DFT results

YMg₅ (space group #189) was studied in r²SCAN, where its occupation n_4d per Y atom equals 2.8 and its Y 4d-band center vs. EF (occupied states) equals -1.32 eV. Ag₂ZrTe₃ (space group #11) was studied in r2SCAN+rVV10, where its occupation n_5p per Te atom equals 4.5 and its tellurium 5p band centre (filled states only, valence band top at zero) equals -2.79 eV.